Within BLYP, AlB2-type CaSi2 (at 10 GPa) is found to have a lowest optical phonon at the zone centre (negative if imaginary) of -41.97 cm⁻¹.
Within HSE, AsCa4P2Rb [P4/mmm] is found to have a computed band gap of 1.2 eV.
Within r²SCAN, C4CrSi2W [P3m1] is found to have a magnetic moment of 0.3 μB per atom.
AgLa2Y [I-4m2] was studied in HSE, where its mean Fermi velocity equals 2.763 10⁵ m/s.
Ge2PbS6 [Fdd2] was studied in r²SCAN (remark: doubtful), where its electron effective mass equals 1.21 electron masses.
Pd5Zn [Cmmm] was studied in DFT-LDA, where its density of states within about 0.2 eV of the Fermi level equals 1.070 states/eV per atom.
CaHfO5Si [C2/c] was studied in HSE06+BSE, where its binding energy of the lowest direct exciton equals 1.020 eV, its energy of the lowest bright exciton equals 5.758 eV and its refractive index at 589 nm with excitons equals 1.917.
AuGaMg2Sr [I4mm] was studied in MS2, where its density of states within about 0.2 eV of the Fermi level equals 0.618 states/eV per atom.
AlBInSb3 [Cm] was studied in GGA-PBEsol, where its density of states within about 0.2 eV of the Fermi level equals 0.046 states/eV per atom, its shear modulus (Hill average) equals 32.47 GPa, its Young's modulus (Hill average) equals 82.46 GPa, its Poisson's ratio (Hill average) equals 0.270, its Vickers hardness (empirical estimate) equals 4.902 GPa and its longitudinal speed of sound in a polycrystal equals 4.367 km/s.
Pt2Se3Te [P3m1] (-2% uniaxial strain along [1-100]) was studied in r2SCAN+D3(BJ), where its lowest optical phonon at the zone centre (negative if imaginary) equals 32.36 cm⁻¹.
AsCa2LiNaP [Pm] (2 + 2 superlattice) was studied in PET-OMat-S (machine-learned potential), where its shear modulus (Hill average) equals 20.35 GPa, its Young's modulus (Hill average) equals 51.45 GPa, its Poisson's ratio (Hill average) equals 0.264, its longitudinal speed of sound in a polycrystal equals 5.191 km/s, its transverse speed of sound in a polycrystal equals 2.939 km/s and its elastic Debye temperature equals 331.2 K.
AsAu4CuGa [P4/mmm] was studied in optB88-vdW, where its computed band gap equals 0.0 eV.
Cu2Zr3 [I4/mmm] (at 4 GPa) was studied in r²SCAN, where its volume equals 18 Å³ per atom.
Ag4CaSr5Zn2 [C2/m] (at 8 GPa) was studied in HSE, where its computed band gap equals 0.0 eV.
GaGeMn [P4/nmm] (-3.6% biaxial strain in the (100) plane) was studied in PET-OMat-S (machine-learned potential), where its volume equals 15 Å³ per atom.
Within HSE, AsSr4 [Pm-3m] is found to have a longitudinal speed of sound in a polycrystal of 3.475 km/s, a transverse speed of sound in a polycrystal of 1.964 km/s and an elastic Debye temperature of 179.3 K.